Calculated properties

Task: estimate the HSE06 on r2SCAN geometries result for an O atom (bonded to 1 In, 1 Ga and 2 Zn; 3.67 Å from the defect) at interstitial H (charge +1; as a hydroxyl; nearest metals Zn at 2.4 Å, In at 2.6 Å, Ga at 2.6 Å, In at 2.8 Å and In at 2.9 Å) in amorphous InGaZnO₄ generated with a cooling rate of 270 K/ps (remark: such values missed their lab check; a learned potential made the glass).
Answer: C_Q(¹⁷O) -2.32 MHz

Q: What does HSE06 hybrid DFT give for CaIr2B2 (Fddd) (r2SCAN structure, axes a < b < c)?
A: The resistivity–mean free path product for transport along a, constant-λ approximation is 60.8 ×10⁻¹⁶ Ω m², the b-axis ρ₀λ figure of merit in the constant-mean-free-path approximation is 34.4 ×10⁻¹⁶ Ω m², the ρλ along the c axis at constant λ is 76.5 ×10⁻¹⁶ Ω m² and the ρλ (constant λ, from direction-averaged σ) is 51.2 ×10⁻¹⁶ Ω m².

Task: estimate the rev-vdW-DF2 result for NiAl(110), Al/Ni-terminated: cyclo[C(CH₂CH₃)CH₂CH₂CH₂CH₂]* → cyclo[C(CH₂CH₃)CH₂CH₂CH₂CH]* + H* (remark: not checked against measurements).
Answer: ΔE of reaction with adsorbates at infinite separation -0.40 eV

Task: estimate the a collision-limit estimate on CCSD(T)//PBE0-D3(BJ) result for the gas-phase reaction VCl3(SH) → VCl3 + SH (remark: not checked against measurements; the program warned about an electronic state).
Answer: log10 of an upper bound on the high-pressure rate constant in s⁻¹ at 200 °C -9.5, log10 of an upper bound on the high-pressure rate constant in s⁻¹ at 300 °C -4.8 and log10 of an upper bound on the high-pressure rate constant in s⁻¹ at 400 °C -1.6

Q: What does PBEsol ΔSCF on r2SCAN+rVV10 geometries give for a C atom (in a molecule with no bond to the surface; bonded to 3 H and C) of intact adsorbed HexSH on OH-terminated amorphous SiO₂ (4.1 OH nm⁻²) (areal coverage of 0.69 per square nanometer) (remark: its lab check passed, but had no case like this; one small patch, and a learned potential made the glass; the surface is metastable, as it has a lower form)?
A: The C 1s XPS peak position on a binding-energy scale zeroed at the adsorbate-free surface's vacuum level and calibrated with one measured line is 289.55 eV.

Q: What does r2SCAN+rVV10 give for MoCl5 adsorbed on a full inhibitor layer of hexafluoroacetylacetone (enol) (bound by Hhfac → C5HO2F6* + ½ H2; 2.8 per nm²), less one molecule per cell, on pristine TiN(100) (A = 1.78 nm² per cell) (remark: not checked against measurements; its electronic state is in doubt)?
A: The molecular adsorption energy (negative if bound) is -4.69 eV.

Q: What does PBE0-D3(BJ)//ωB97X-D3(BJ) give for the gas-phase oxidative addition Ir(EtCp) + SiH2Cl2 → IrH(SiHCl2)(EtCp) (remark: the same calculation in ωB97M-V missed its lab check on transition metals' reaction enthalpies; strong spin-orbit coupling is left out)?
A: The enthalpy of reaction at 298 K is -363.8 kJ/mol.

Q: What does r2SCAN meta-GGA give for fcc Ca (Fm-3m) (r2SCAN structure)?
A: The product of bulk resistivity and electron mean free path, ρ₀λ, for constant mean free path is 12.7 ×10⁻¹⁶ Ω m².

Task: estimate the ωB97M-V//ωB97X-D3(BJ) result for the gas-phase dissociation Hf(vinyl)(OMe)3⁻ → Hf(OMe)3⁻ + C2H3 (remark: not checked against measurements; the ion is at best metastable).
Answer: dissociation energy (T = 0 K) 2.83 eV

Task: estimate the rev-vdW-DF2//r2SCAN+rVV10 result for the etch step CHF3(g) → CF2 (near the surface, with no covalent bond to it) + F (on 1 Sn) + H (on 1 O) (CHF3 breaking its C-F bond) on clean rutile SnO₂(110) surface (simulation cell of 1.29 nm²) (remark: not checked against measurements; sensitive to the slab's thickness; the product is barely a minimum).
Answer: product energy relative to the separated reactants 0.14 eV

Q: What does rev-vdW-DF2//r2SCAN+rVV10 give for the reaction Al(NMe2)3* → Al vacancy + Al(NMe2)3(g) at a top Al atom (originally bonded to 3 F and 3 O) on fluorinated α-Al₂O₃ (0001) surface with an F coverage of 10.2 nm⁻² (rebuilt surface, 1.37 nm² simulation cell) (remark: not checked against measurements; a state may be metastable; the starting site has a lower form; the surface has many rebuilt forms, and lower ones may exist)?
A: The desorption energy of the volatile etch product is 5.22 eV.

Q: What does rev-vdW-DF2 give for the reaction MoCp(CO)2(NO)* → Mo(cyclo[CCHCHCHCH])(CO)2(NO)* + H* on Mo(110) precovered with 1.1 (Cp) per nm² (1.75 nm² cell) (remark: the barrier may be too high, as the path starts above the reactants' lowest state)?
A: The C-H separation at the saddle point for the dissociating bond is 1.57 Å, the imaginary frequency of the transition state (magnitude, rigid slab) is 838 cm^-1, the net Bader charge on the adsorbate in the activated complex is -3.14 e and the zero-point energy correction to the forward activation energy is -0.18 eV.

Q: What does ωB97M-V/SMD//B3LYP-D4 give for TS3 of the aqueous Si(NH₂)₃-N(SiH₃)₂ + H₃PO₄ reaction (Si–N cleavage, cluster model of SiN_x) (3 further explicit waters, etchant at 1 mol/L, associative path; at this point: 2 H transfers)?
A: The Si-N Wiberg bond order (bond to the leaving group) is 0.74, the intrinsic atomic orbital (IAO) charge on the Si center is 1.75 e and the IAO-derived partial atomic charge on the N being displaced is -1.33 e.

Q: What does harmonic transition-state theory on rev-vdW-DF2 give for RhCl(CO)₂(ads) → Rh(CO)₂(ads) + Cl(ads) on Rh(111) at a Cl precoverage of 6.0 nm⁻² (in-plane cell area 1.01 nm²) (remark: this method missed its lab check on clean surfaces' barriers; an adsorbed state may be short-lived; no saddle, and the path may rise further; may be too fast, as any rise to the separated fragments isn't counted)?
A: The log10 k_fwd (s⁻¹) at 200 °C is -10.1, the log10 k_fwd (s⁻¹) at 300 °C is -6.1 and the log10 k_fwd (s⁻¹) at 400 °C is -3.3.

Q: What does RPBE ΔSCF on r2SCAN+rVV10 geometries give for a C atom (bonded to 2 H, O and C) of intact adsorbed EtOH on pristine ruthenium (0001) substrate (areal coverage of 0.99 per square nanometer)?
A: The carbon 1s electron binding energy below the Fermi level after calibration against a single experimental peak is 286.26 eV.

Q: What does transition-state theory on rev-vdW-DF2//r2SCAN+rVV10 give for the reaction [C2H5O]* + MoO2Cl2 → Cl* + [C2H5O]MoO2Cl* at a full inhibitor layer of ethanol (bound by EtOH → C2H5O* + ½ H2; 5.4 per nm²), less one molecule per cell, on clean (0001) surface of cobalt (cell footprint 1.47 nm², gas pressure set to 10 Pa) (remark: not checked against measurements; a lower path may exist; from a constrained structure, not a true saddle; the reference layer relaxed to a lower form; the top may be a constrained point on the way into the layer; with estimated vibrations)?
A: The log10 of the net rate per site in s⁻¹ at 250 °C, ignoring competing reactions is -3.9, the log10 of the net rate per site in s⁻¹ at 400 °C, ignoring competing reactions is -0.2 and the log10 of the net rate per site in s⁻¹ at 550 °C, ignoring competing reactions is 0.2.